Computed values

At the PBEsol level, CaIn2Te4 [#82] shows a K0 of 17 GPa.